Calculated properties

| formula | system | theory | shortest bond from adsorbate N to surface Ir [Å] |
|---|---|---|---|
| EtNH2 adsorbed on Ir(111), with a quarter layer of O in fcc hollows (2×2) | non-dissociative adsorption, θ = 0.98 nm⁻² | rev-vdW-DF2 | 2.16 |